We ran r²SCAN+rVV10 on a surface Ru atom (bonded to 9 Ru, and to Cl of the adsorbate; 1.2 Å below the adsorbate-free surface's top heavy atom; one of 4 alike) beside reacted MoCl5 (split into Cl4Mo (on Ru) and Cl (on Ru)) on (0001) face of ruthenium with 25% of its hcp hollows filled by oxygen in a 2×2 superstructure (coverage 0.99 per nm²) (remark: other products may be lower) and found that its smallest bonded Ru–Ru distance is 2.57 Å, its upper end of the Ru–Ru bond-length range is 2.71 Å and its Ru(surface)-Cl(adsorbate) bond distance is 2.46 Å.